First-principles data

1. trigonal RbPdO6Br (P312, no. 149): DD-RSH-CAM computed smallest direct gap 4.887 eV
2. rhombohedral sodium rhodium telluride NaRhTe2 (R-3m, no. 166): M06-HF computed smallest direct gap 5.852 eV